Q: What does r2SCAN+D3 give for SrGa2Se4 (strontium gallium selenide) (space group Cc)?
A: The density is 4.79 g/cm³ and the energy above competing phases is 37 meV/atom.

Task: estimate the r2SCAN result for VMnFeSi (vanadium manganese iron silicide) (space group F-43m).
Answer: density 7.25 g/cm³, energy above competing phases -29 meV/atom and cohesive energy 4.72 eV/atom

Task: estimate the r2SCAN result for AlB4O6N (space group P6_3mc).
Answer: density 3.32 g/cm³, energy above competing phases -44 meV/atom and cohesive energy 6.75 eV/atom

Q: What does r2SCAN+rVV10 give for LiV2O2F (space group I4/mmm)?
A: The density is 4.71 g/cm³ and the cohesive energy is 5.50 eV/atom.